Crystal & Space group & Case & Method & Remark & Calculated Eg^dir [eV] \\
\hline
MoWO6 & #11 & -0.5% isotropic strain within the (001) plane & PBEsol & doubtful: the gap is so narrow that the bands may be crossed or inverted & 0.144 \\
TaAlO4 & #115 & pressurized to 4.5 GPa & PBEsol & - & 3.106 \\